Calculated properties

Crystal; Space group; Theory; Result
AlZnPt2; P4/mmm; DFT (r2SCAN); "nearest neighbours (Pt–Al) 2.62 Å; nearest neighbours (Pt–Zn) 2.73 Å"
MgTi3O6; R-3; r2SCAN+U; "nearest neighbours (Ti–O) 1.97 Å; nearest neighbours (Mg–O) 2.09 Å"
IrCo2Sr3O9; C2; r2SCAN+U; "nearest neighbours (Co–O) 1.81 Å; nearest neighbours (Ir–O) 1.92 Å; nearest neighbours (Sr–O) 2.68 Å"
Ag2YHoTe4; Cmm2; r2SCAN+rVV10; "nearest neighbours (Ag–Te) 2.88 Å; nearest neighbours (Ho–Te) 3.00 Å; nearest neighbours (Y–Te) 3.02 Å"